{"formula": "Pd4Au7", "sg": "P-1", "case": "(010) facet, 9.7 Å slab", "xc": "r2SCAN", "density of states within about 0.2 eV of the Fermi level [states/eV per atom]": 0.370}
{"formula": "Au8Ge", "sg": "I4/mmm", "case": "(110) surface, 12.3 Å film", "xc": "r2SCAN", "density of states within about 0.2 eV of the Fermi level [states/eV per atom]": 0.280}
{"formula": "WNi2", "sg": "P6/mmm", "case": "(10-10) facet, 7.0 Å slab", "xc": "WC", "density of states within about 0.2 eV of the Fermi level [states/eV per atom]": 1.010}
{"formula": "La3Ta2N6", "case": "slab cut parallel to the (101) plane, t ≈ 12 Å, outermost Ta atoms replaced with V", "xc": "HSE06", "density of states within about 0.2 eV of the Fermi level [states/eV per atom]": 0.159}
{"formula": "Ca2Pd2Cu", "sg": "Immm", "case": "(100) facet, 6.4 Å slab", "xc": "r2SCAN", "density of states within about 0.2 eV of the Fermi level [states/eV per atom]": 0.426}
{"formula": "Mg2PdSn2", "sg": "I41/amd", "case": "(001) facet, 19.6 Å slab", "xc": "HISS", "density of states within about 0.2 eV of the Fermi level [states/eV per atom]": 0.269}
{"formula": "CaMn4Ge6", "sg": "I-42m", "case": "(001) facet, 4.4 Å slab", "xc": "HSE06", "density of states within about 0.2 eV of the Fermi level [states/eV per atom]": 0.312, "spin polarisation near the Fermi level [%]": -26.30, "largest spin moment on one atom [μB]": 3.750}
{"formula": "Ca9In4", "sg": "I4/m", "case": "(101) facet, 4.9 Å slab", "xc": "PBEsol", "density of states within about 0.2 eV of the Fermi level [states/eV per atom]": 0.559}
{"formula": "Mg4PdAl", "sg": "I422", "xc": "MS-B86bl", "density of states within about 0.2 eV of the Fermi level [states/eV per atom]": 0.321}
{"formula": "CaZnGa3", "sg": "I4mm", "case": "(100) facet, 6.2 Å slab", "xc": "PBEsol", "density of states within about 0.2 eV of the Fermi level [states/eV per atom]": 0.419}
{"formula": "WSnS3Se", "sg": "Imm2", "case": "(110) facet, 10.2 Å slab", "xc": "r2SCAN", "density of states within about 0.2 eV of the Fermi level [states/eV per atom]": 0.332}
{"formula": "Zr4NbZn5", "sg": "P4/mmm", "case": "(110) surface, 4.8 Å film", "xc": "r2SCAN+SOC", "density of states within about 0.2 eV of the Fermi level [states/eV per atom]": 1.093}
{"formula": "SrMgZnGe2", "sg": "I-4m2", "case": "(100) surface, 4.4 Å film", "xc": "AM05", "density of states within about 0.2 eV of the Fermi level [states/eV per atom]": 0.258}
{"formula": "Pd2CuAl3", "sg": "P4/mmm", "xc": "TM", "density of states within about 0.2 eV of the Fermi level [states/eV per atom]": 0.281}
{"formula": "AgCuNiSn", "sg": "Ama2", "xc": "HSEsol", "density of states within about 0.2 eV of the Fermi level [states/eV per atom]": 0.283}
{"formula": "CaInN", "case": "slab cut parallel to the (100) plane, thickness ≈ 11 Å, indices referred to the ordered cell, Ag substituted for the outermost In", "xc": "PBEsol", "density of states within about 0.2 eV of the Fermi level [states/eV per atom]": 0.598}
{"formula": "LaYInGa", "case": "slab cut parallel to the (110) plane, t ≈ 8 Å, outermost In atoms replaced with Sn", "xc": "r2SCAN", "density of states within about 0.2 eV of the Fermi level [states/eV per atom]": 0.738}
{"formula": "La2Cu2O5", "sg": "Pbam", "case": "(100) facet, 10.8 Å slab", "xc": "rev-vdW-DF2", "density of states within about 0.2 eV of the Fermi level [states/eV per atom]": 0.380}
{"formula": "HfPdAgIn", "sg": "F-43m", "case": "(110) facet, 9.3 Å slab", "xc": "r2SCAN+rVV10", "density of states within about 0.2 eV of the Fermi level [states/eV per atom]": 0.629}
{"formula": "PtFeO2", "sg": "R-3m", "xc": "TM", "density of states within about 0.2 eV of the Fermi level [states/eV per atom]": 0.815, "mean Fermi velocity [10⁵ m/s]": 2.979, "spin polarisation near the Fermi level [%]": -8.16, "largest spin moment on one atom [μB]": 3.392}
{"formula": "Mo2ReSSe5", "sg": "Cm", "case": "freestanding sheet, number of layers: 2", "xc": "BEEF-vdW", "density of states within about 0.2 eV of the Fermi level [states/eV per atom]": 0.594}
{"formula": "MgPtSn", "sg": "P-62m", "case": "(10-10) facet, 17.2 Å slab", "xc": "r2SCAN", "remark": "doubtful", "density of states within about 0.2 eV of the Fermi level [states/eV per atom]": 0.327}
{"formula": "Sc3Ga", "sg": "Pm-3m", "case": "(311) facet, 7.8 Å slab", "xc": "WC", "density of states within about 0.2 eV of the Fermi level [states/eV per atom]": 1.580}
{"formula": "Sc4RuAg3", "sg": "P4/mmm", "xc": "SOGGA", "density of states within about 0.2 eV of the Fermi level [states/eV per atom]": 0.776}
{"formula": "Nd2Fe2O3Se2", "sg": "I4/mmm", "xc": "r2SCAN", "remark": "doubtful: the cell isn't fully relaxed", "density of states within about 0.2 eV of the Fermi level [states/eV per atom]": 0.235, "spin polarisation near the Fermi level [%]": -99.37, "largest spin moment on one atom [μB]": 3.279}
{"formula": "SrLaZn2Si2", "sg": "P-3m1", "case": "(11-20) facet, 4.2 Å slab", "xc": "r2SCAN+D4", "density of states within about 0.2 eV of the Fermi level [states/eV per atom]": 0.985}
{"formula": "ordered Mn2Ga0.5Al2.5", "sg": "C2/m", "case": "(100) facet, 11.8 Å slab", "xc": "r2SCAN+rVV10", "density of states within about 0.2 eV of the Fermi level [states/eV per atom]": 0.523, "spin polarisation near the Fermi level [%]": -30.09, "largest spin moment on one atom [μB]": 4.059}
{"formula": "Sc3PdO", "sg": "Cmcm", "case": "(110) facet, 9.5 Å slab", "xc": "HSE06", "density of states within about 0.2 eV of the Fermi level [states/eV per atom]": 0.569}
{"formula": "Ni3CuAl2", "sg": "Cmmm", "case": "(100) surface, 3.5 Å film", "xc": "PBEsol", "density of states within about 0.2 eV of the Fermi level [states/eV per atom]": 0.775}
{"formula": "V2Ru", "sg": "Cmcm", "case": "(010) facet, 12.6 Å slab", "xc": "MS-B86bl", "density of states within about 0.2 eV of the Fermi level [states/eV per atom]": 0.837}
{"formula": "SnAs", "sg": "R3m", "xc": "LDA", "density of states within about 0.2 eV of the Fermi level [states/eV per atom]": 0.080}
{"formula": "YScPt", "sg": "P-62m", "case": "(10-10) facet, 18.3 Å slab", "xc": "rev-vdW-DF2", "density of states within about 0.2 eV of the Fermi level [states/eV per atom]": 1.153}